Simulation summary

According to PBE+U, CrCd2P2O9 [Cc] has a highest spin magnetic moment among all atomic sites of 2.180 μ_B.

According to GGA-PBEsol, ordered Si0.5Ge2.5P4 [Pm] has a ρ of 3.412 g/cm3, a ⟨dNN⟩ of 2.306 Å, a length of lattice vector a of 9.695 Å, a cell length b of 3.737 Å, a c-axis length of 9.830 Å and a β (conventional cell) of 119.2 °.